Q: What does PBEsol give for In6P3As2Sb in P-4m2 (at 6 GPa)?
A: The lattice parameter a is 4.160 Å, the c-axis length is 17.59 Å, the mass per unit volume is 5.748 g/cm3, the average nearest-neighbor distance is 2.521 Å, the shortest P–X distance (X in the first shell) is 2.496 Å and the maximum first-shell P–neighbour separation r_max is 2.497 Å.

Task: estimate the PBEsol result for tetragonal Ba₂ZrPbO₆ in P4/mmm, tetragonal.
Answer: lattice parameter a 4.242 Å, c-axis length 8.440 Å, mass per unit volume 7.316 g/cm3 and average nearest-neighbor distance 2.275 Å

Q: What does r2SCAN give for monoclinic TaVMoO₈ in Cm, monoclinic (pressurized to 10 GPa)?
A: The lattice parameter a is 19.68 Å, the cell parameter along the b axis is 3.685 Å, the c-axis length is 3.833 Å, the mass per unit volume is 5.448 g/cm3, the average nearest-neighbor distance is 1.780 Å and the shortest O–X distance (X in the first shell) is 1.611 Å.

Task: estimate the PBEsol result for orthorhombic Ti₂N₂O in Cmc2₁, orthorhombic (ε_[100] = +1%, uniaxial).
Answer: lattice parameter a 10.12 Å, cell parameter along the b axis 5.950 Å, c-axis length 5.407 Å, mass per unit volume 2.850 g/cm3, average nearest-neighbor distance 1.846 Å and shortest Ti–X distance (X in the first shell) 1.816 Å

Task: estimate the PBE+U result for tetragonal Li₂MnF₄ in P4₃22, tetragonal.
Answer: lattice parameter a 6.110 Å and c-axis length 8.553 Å

Q: What does r2SCAN give for trigonal Au₅CuSn₆ in P3̄m1, trigonal (+0.8% (0001) biaxial strain)?
A: The lattice parameter a is 4.360 Å, the c-axis length is 16.36 Å, the mass per unit volume is 10.86 g/cm3, the average nearest-neighbor distance is 2.766 Å, the shortest Au–X distance (X in the first shell) is 2.572 Å and the maximum first-shell Au–neighbour separation r_max is 2.890 Å.

Task: estimate the PBE+D3(BJ) result for trigonal VPtS₂Se₂ in P3̄m1, trigonal.
Answer: lattice parameter a 3.496 Å, c-axis length 10.53 Å, mass per unit volume 6.976 g/cm3 and average nearest-neighbor distance 2.444 Å

Task: estimate the PBE+D3(BJ) result for trigonal Ga₄TeSe₃ in P3m1, trigonal (+2.4% (0001) biaxial strain).
Answer: lattice parameter a 3.949 Å, c-axis length 15.70 Å, mass per unit volume 5.038 g/cm3, average nearest-neighbor distance 2.502 Å, shortest Ga–X distance (X in the first shell) 2.443 Å and maximum first-shell Ga–neighbour separation r_max 2.641 Å